DFT results

Cd₃Na₂Cl₈ in R3̄m, no. 166
functional: r2SCAN
volume: 26.0 Å³ per atom

film of Cu₃Sn(001) on gallium arsenide (100)
functional: r2SCAN+rVV10
shortest distance across: 2.35 Å

film of platinum(100) on potassium niobate (100), fit 2
functional: r2SCAN+rVV10
remark: this method failed a lab check: work of separation
work of separation: 0.635 J/m²

F-43m ZnTe(110) on F-43m NbRuSb(110)
functional: r2SCAN+rVV10
work of separation: 1.85 J/m²
shortest distance across: 2.64 Å
interface dipole: -0.114 eV

2D heterostructure CaFI/germanium monohydride
functional: HSE06 with r2SCAN's spin-orbit shift
calculated lower sheet's gap: 1.95 eV
calculated upper sheet's gap: 5.25 eV

film of molybdenum mononitride (112̄0) on CaMg₂As₂(0001)
functional: r2SCAN+rVV10
shortest distance across: 2.02 Å
interface dipole: 1.20 eV

film of InGaSb₂(100) [zincblende (110)] on cubic carbon(110)
functional: r2SCAN+rVV10 with HSE06 band edges
valence offset (film less substrate): 0.330 eV
conduction offset (film less substrate): -4.86 eV

Fd-3m ScNi2(110) on P-4m2 AlGaAs2(100) [zincblende (110)]
functional: r2SCAN+rVV10
shortest distance across: 2.28 Å
interface dipole: -0.386 eV